trigonal C3HfNb2(10-12) surface in P-3m1, no. 164
functional: r2SCAN
WF: 3.50 eV

LaIrIn2 in Cmcm
functional: r2SCAN
modulus of elasticity in shear: 28 GPa
elastic modulus (E): 76 GPa

tetragonal CaO6Sr2W(112) surface in I4/m, no. 87
functional: r2SCAN
γ_surf: 1.20 J m⁻²

tetragonal Ag4YZn2 in I4/mmm, no. 139
functional: r2SCAN
theoretical density: 8.55 g cm⁻³
E_compound − E_competing phases: 46 meV/atom
cohesive energy of the solid: 2.83 eV atom⁻¹
DOS at the Fermi level: 0.48 per eV per atom

orthorhombic MnPt5 in Cmmm, no. 65
functional: r2SCAN
photon-energy span of the hyperbolic band: 0.00 eV
chroma C*: 2
lightness L*: 85.1
CIE a*: 0.00
CIELAB yellow-blue coordinate b*: 2
minimum plasma frequency over polarization directions: 4.63 eV

tetragonal CdLi2MgP2 in I-42d, no. 122
functional: Slack's formula on r2SCAN's elastic constants
κ_lat at 300 K from Slack's equation: 11.23 W/m-K

rhombohedral Li4P2Y in R-3m, no. 166
functional: anisotropic Eliashberg theory in r2SCAN
Tc (anisotropic Eliashberg, r2SCAN, any SOC correction included): 0.0 K

Ag3ZnIn in P21/m
functional: r2SCAN
magnetization M: 0.00 μB/atom

tetragonal Pt2YZn4(110) surface in I4/mmm, no. 139
functional: r2SCAN
γ_surf: 1.20 J m⁻²

chalcopyrite GaInP2(101) surface
functional: r2SCAN+rVV10
γ_surf: 1.16 J m⁻²

trigonal Ba5Cr5O14(11-20) surface in P-3m1, no. 164
functional: r2SCAN
WF: 3.68 eV

orthorhombic NbTa in Cmmm, no. 65
functional: r2SCAN
bulk elastic modulus: 189 GPa

hexagonal MnPtGa in P63/mmc
functional: r2SCAN
modulus of elasticity in shear: 48 GPa
elastic modulus (E): 129 GPa

scheelite-type BaO4W
functional: r2SCAN+rVV10
theoretical density: 6.44 g cm⁻³
E_compound − E_competing phases: -64 meV/atom
cohesive energy of the solid: 6.55 eV atom⁻¹
observed: density = 6.4 g/cm³ (tetragonal)

orthorhombic AsCuMg in Pnma, no. 62
functional: r2SCAN
enthalpy of formation: -0.44 eV atom⁻¹

orthorhombic Cs2ORb2(100) surface in Pbam, no. 55
functional: r2SCAN+rVV10
remark: perhaps lowered by a distortion
γ_surf: 0.13 J m⁻²

rhombohedral CHfOZr in R3m, no. 160, gap: HSE06
functional: an index that was given by hand
remark: with an index that was given by hand
mask-induced best-focus difference between two pitches: 5.9 nm
thickness needed to block 193 nm light to OD 3: 77 nm
contrast for dense lines and spaces on the mask: 99.0 %
film RI at 193 nm: 1.90
optical constant k of the film at 193 nm: 1.38

orthorhombic Al4GaSb5 in Imm2, no. 44
functional: HSE06
theoretical bandgap: 1.58 eV
observed: Al0.8Ga0.2Sb (alloy, F-43m): band gap = 1.49 eV (300 K, cast ingot, p-type 8.6e17 to 2.8e18 cm-3, optical)

tetragonal Bi2O2Te(112) surface in I4/mmm, no. 139
functional: r2SCAN
ionization potential (IP): 4.69 eV

Rb2MgTe2 in Ibam
functional: r2SCAN+rVV10
atomic volume: 40.3 Å^3/atom

O'3-NaNiO2 in C2/m, no. 12
functional: r2SCAN+U
remark: without scattering by spins
κph,a (300 K, r2SCAN+U BTE): 13.19 W/m-K
lattice thermal conductivity along the b axis at 300 K (BTE, r2SCAN+U): 30.25 W/m-K
c-axis lattice thermal conductivity at 300 K from the Boltzmann transport equation with r2SCAN+U: 8.61 W/m-K
largest eigenvalue of κ_lat (r2SCAN+U, phonon BTE, T = 300 K): 30.25 W/m-K
r2SCAN+U BTE mean phonon thermal conductivity at 300 K neglecting phonon-isotope scattering: 17.59 W/m-K

tetragonal As2Mn2Ra in I4/mmm, no. 139
functional: r2SCAN
theoretical density: 6.62 g cm⁻³
E_compound − E_competing phases: -194 meV/atom
cohesive energy of the solid: 3.68 eV atom⁻¹

tetragonal Ca2HgP3Pt7 in I-4m2, no. 119
functional: r2SCAN
enthalpy of formation: -0.84 eV atom⁻¹

hexagonal HgPdSm in P-62m, no. 189
functional: r2SCAN+rVV10
theoretical density: 11.65 g cm⁻³
E_compound − E_competing phases: -43 meV/atom
DOS at the Fermi level: 0.67 per eV per atom

η-Ni3Ti
functional: r2SCAN
intermediate-to-maximum principal plasma frequency ratio: 0.86
flat-surface solar absorptance: 36 %
T_vis (daylight, 10 nm thick film): 7 %
plasmonic figure of merit −ε′/ε″ at 633 nm: 0.00
reflectance (633 nm): 65 %
reflectance difference between polarizations at 633 nm: 1 points

rhombohedral In2O6SnZn in R3, no. 146
functional: r2SCAN
theoretical density: 7.02 g cm⁻³
E_compound − E_competing phases: 40 meV/atom
cohesive energy of the solid: 4.43 eV atom⁻¹

orthorhombic F5LiZn2 in Cmcm, no. 63
functional: HSE06
theoretical bandgap: 6.59 eV

spinel Y2CdS4 in Fd-3m
functional: a calculation of effective masses (r2SCAN on HSE06's structure, without spin-orbit coupling)
electron DOS mass: 0.27 m_e
valence-band DOS effective mass: 2.80 m_e
average hole effective mass: 1.10 m_e
smallest splitting between the lowest and next conduction bands near the conduction band minimum: 1.11 eV
smallest principal value of the conduction-band effective mass tensor: 0.28 m_e
m*e along the heaviest axis: 0.28 m_e

orthorhombic MgGeN2 in Pna21
functional: PBEsol
maximum longitudinal piezoelectric stress coefficient: 1.29 C m⁻²
piezoelectric charge coefficient d33 along the direction of its maximum: 6.9 pC/N
piezoelectric voltage coefficient g33 along the direction of its maximum: 67.9 mV m/N
largest shear piezoelectric strain constant: 9.4 pC/N
hydrostatic piezoelectric coefficient dh: 0.7 pC/N
highest piezoelectric coupling k² for thickness-longitudinal vibration: 6.5 %

EuGe2-type Ge2Sr
functional: r2SCAN
theoretical density: 5.07 g cm⁻³
E_compound − E_competing phases: -47 meV/atom
DOS at the Fermi level: 0.09 per eV per atom

cubic Co7Ni in Fm-3m, no. 225
functional: r2SCAN
enthalpy of formation: 0.01 eV atom⁻¹

Cu2CdO4 in I41/a
functional: AMSET without the carriers' screening of phonons (r2SCAN's bands fitted to HSE06's, with spin-orbit coupling)
AMSET-calculated electron mobility μe at 900 K: 6 cm²/(V s)
maximum n-type power factor at 900 K (AMSET): 14.1 μW/(cm K²)
thermoelectric power from AMSET for 10¹⁹ electrons/cm³ at 900 K: -508 μV K⁻¹
peak n-type ZT at 900 K with an assumed lattice thermal conductivity: 0.85
AMSET electron mobility along the second-best axis at 900 K: 8 cm²/(V s)
polar optical phonon scattering rate of electrons in the pure crystal at 900 K: 166.0 per ps